amorphous InGaZnO4 of low density (5.53 g/cm³), Ga atom (bonded to 4 O; to 5 O without the defect; 2.24 Å from the defect) at an O vacancy holding one H (charge -1; as H on metal; the missing O was bonded to 1 Ga and 3 Zn; nearest metals Zn at 2.0 Å, Ga at 2.2 Å, Zn at 2.5 Å, Zn at 2.5 Å and Zn at 2.7 Å)
functional: LAK on r2SCAN geometries
remark: such values missed their lab check; a learned potential made the glass; it may ionize in a larger cell; metals trap two of the electrons, and in HSE06 such forms are almost never as stable as charge +1
quadrupole coupling C_Q of ⁷¹Ga: 42.8 MHz